First-principles data

Within PET-MAD-S 1.6 (machine-learned potential), SnSi4Ge5 (I-4) (-0.5% uniaxial strain along [001]) is found to have a V/N of 22.6 Å^3/atom.